Simulation summary

DFT (PBEsol) predicts that Ti2TaMo3 [P3m1] has a density of electronic states g(E) within roughly 0.2 eV on either side of the Fermi level of 1.008 states/eV per atom, a Voigt–Reuss–Hill shear modulus of 66.97 GPa, a Young's modulus (Voigt–Reuss–Hill average) of 181.4 GPa, an elastic stiffness constant C11 of 287.8 GPa, an elastic stiffness constant C12 of 164.9 GPa and an elastic stiffness constant C13 of 163.1 GPa.
r²SCAN+SOC predicts that CuYSi [P4/nmm] has a density of electronic states g(E) within roughly 0.4 eV on either side of the Fermi level of 0.337 states/eV per atom.